HSE gives ScRhTe in F-43m (remark: doubtful: it includes the strain energy of another functional's geometry) a formation energy of -1.37 eV/atom.

GGA-PBEsol gives NaTlFe2Se4 in C2, #5 a formation energy of -0.44 eV/atom.

GGA-PBEsol predicts that Ba3Y in P-6m2, #187 has a formation energy of 0.16 eV/atom.

HSE predicts that Ta2RhCo in P4/mmm has a formation energy of -0.18 eV/atom.